clean α-Al₂O₃(0001) surface, surface Al atom (bonded to 3 O, and to O of the adsorbate; 0.2 Å above the adsorbate-free surface's top heavy atom) beside reacted SiMe3(OH) (split into C2H7OSi (on Al and O) and CH3 (on Al)), surface concentration Γ = 0.73 nm⁻² / PBEsol ΔSCF on r²SCAN+rVV10 geometries (remark: its lab check passed, but had no case like this; its calibration, in a metal, may not carry over; other products may be lower) / Al 2p3/2 binding energy (referenced to the vacuum level of the adsorbate-free surface, calibrated to one measured line) 78.53 eV